Formula & Functional & Result \\
\hline
Cm ScAl3N4(010) [wurtzite (11-20)] on F-43m SiGe(110) & r2SCAN+rVV10 with HSE06 band edges & barrier height for holes going from ScAl$_3$N$_4$ to SiGe -2.81 eV; barrier height for electrons going from SiGe to ScAl$_3$N$_4$ 1.22 eV \\
AlInP$_2$(100) [zincblende (110)]/Cu$_2$S(100) & r2SCAN+rVV10 with HSE06 band edges & barrier height for holes going from AlInP$_2$ to Cu$_2$S 0.02 eV; barrier height for electrons going from Cu$_2$S to AlInP$_2$ 0.89 eV \\